1. β-Si3N4, Zn_Si, with the pure elements as reservoirs: rev-vdW-DF2 with HSE06 band edges (remark: not checked against measurements) defect formation energy E^f for a mid-gap Fermi level 3.19 eV, ground-state defect charge for EF − EV = Eg/2 -2 e
2. gaseous Fe(CO)3(PH3)⁻, doublet, anion of: tricarbonyl(phosphine)iron: ωB97X-D3(BJ) shortest center-to-ligand Fe-C distance 1.761 Å, longest center-to-ligand Fe–C distance 1.768 Å, d(Fe–P) 2.140 Å, smallest ∠(C–Fe–C) 99 degrees, largest carbon–iron–carbon bond angle 121 degrees, smallest ∠(C–Fe–P) 99 degrees
3. reactant-complex minimum on the gas-phase potential energy surface for the oxidative addition Ru(C6H6) + CH3OH → RuH(C6H6)(CH3O), triplet: ωB97X-D3(BJ) O–H distance (bond broken in the reaction) 0.96 Å, MBO of the O–H bond that breaks in the reaction 0.96, distance between the Ru and O atoms that become bonded in the reaction 2.27 Å, Ru–O Mayer BO (bond made in the reaction) 0.18, distance between the Ru and H atoms that become bonded in the reaction 2.77 Å, Ru–H Mayer BO (bond made in the reaction) 0.00
4. hydroxylated bixbyite In2O3(111) surface with 3.4 bridging OH groups per nm², surface O atom (bonded to 3 In; 0.8 Å below the surface's top heavy atom; one of 9 alike): PBEsol ΔSCF on r2SCAN+rVV10 geometries vacuum-referenced O 1s core-level binding energy calibrated against one experimental peak 533.86 eV, O 1s CLS relative to the substrate component -0.19 eV
5. BC on the Si-terminated (10-12) surface of TaSi2: r2SCAN+rVV10//rev-vdW-DF2 (remark: the same calculation in rev-vdW-DF2 missed its lab check) formation energy referenced to gas-phase BH3, CH4 and H2 0.57 eV
6. a single Mo adatom on one layer of pseudomorphic Pt on W(110): r2SCAN+rVV10 (remark: functionals disagree on its spin; the added element's arrangement is assumed) shortest interatomic distance to Pt at the equilibrium adsorption site (lowest in energy) 2.47 Å, height h at the preferred adsorption site, above the top atom of the clean surface 1.69 Å, Bader charge at the preferred adsorption site 0.80 e, unsigned Hirshfeld spin moment of the adatom in its ground-state adsorption site 2.05 μB
7. gaseous WCl5(OEt), name: pentachloro(ethoxo)tungsten: ωB97X-D3(BJ) E_ZPE 2.129 eV
8. bare Ru(10-10), reaction SiMe3(NMe2) → C5H14NSi* + H* (by C-H scission; SiMe3(NMe2) = (dimethylamino)trimethylsilane), 0.92 nm² cell: optB88-vdW//r2SCAN+rVV10 (remark: r2SCAN+rVV10 missed its lab check on barriers; its electronic state is in doubt; r2SCAN+rVV10's magnetism here may be an artefact) transition-state energy relative to the adsorbed state 0.40 eV, ΔE‡ relative to the separated reactants -1.23 eV
9. wurtzite AlN alloyed with In at 4.17% of the cation sites, stress-free, one quasi-random Al46In2N48 cell, single domain: r²SCAN (remark: the same calculation in r2SCAN+rVV10 missed its lab check) d33 piezoelectric coefficient 4.9 pm/V, d31 piezoelectric coefficient -2.0 pm/V, d15 piezoelectric coefficient -2.6 pm/V, effective d33,f of a film clamped by its substrate, along c 3.76 pm/V
10. Al self-diffusion along the coincidence interface of Al(111) with Ti-terminated TiN(111), matched at 13:12 surface cells, rotated by 16.1°, TiN strained by -1.7% and -1.7%: RPBE (remark: the same calculation in r2SCAN missed its lab check; an idealized interface) Em of the Al vacancy along [-101] 0.45 eV, Em of the Al vacancy along [1-21] 0.45 eV, migration energy of the Al self-interstitial atom (SIA) in the [-101] direction 0.19 eV, migration energy of the Al self-interstitial atom (SIA) in the [1-21] direction 0.19 eV
11. fcc rhodium (100) surface with one adsorbed chlorine atom per cell, 116 Å² surface cell: r2SCAN + Boltzmann transport (remark: this method missed its lab check) degree of diffuse electron scattering, 1 - p (0 when purely specular) 0.554, (ρ_film − ρ0)·t/2 for a thick film with two identical surfaces 3.69 μΩ cm nm, per-defect diffuse scattering cross section 16.8 Å², Δ(ρt) relative to the clean surface, per defect per nm² 1.12 μΩ cm nm
12. amorphous Ta2O5 film surface with an areal OH density of 4.7/nm², reaction [C6H5N]H* + HfCl4 → [C6H5N]HfCl3* + HCl at a full inhibitor layer of aniline (bound by aniline + OH* → C6H6N* + H2O; 3.9 per nm²), 1.27 nm² cell: optB88-vdW//r2SCAN+rVV10 (remark: not checked against measurements; one patch of a glass that a learned potential made; the slab has a lower form) ΔE‡ relative to the separated reactants 1.27 eV, transition-state energy relative to the adsorbed state 1.97 eV, reaction energy before product desorption, relative to the separated reactants 1.00 eV, E(separated products) − E(separated reactants) 1.05 eV